DFT results

Within PBEsol on HSE06 geometries, a vacant Ga site in wurtzite gallium(III) nitride in No. 186 (charge -2, spin 1/2, about Cs symmetry) is found to have a spin population summed over all Ga atoms of 0.01 electrons and a spin population summed over all N atoms of 0.99 electrons.
Within HSE, a substitutional N impurity at the O site in IGZO (InGaZnO4) in No. 10 (Ga and Zn ordered in rows, charge +1, spin 1, on the O site with 2 Ga and 2 Zn at a mean 1.99 Å, about Cs symmetry) (remark: this charge is never the stable one) is found to have a spin population summed over all Ga atoms of -0.01 electrons, a spin population summed over all In atoms of 0.00 electrons, a spin population summed over all N atoms of 1.50 electrons, a spin population summed over all O atoms of 0.41 electrons and a spin population summed over all Zn atoms of 0.10 electrons.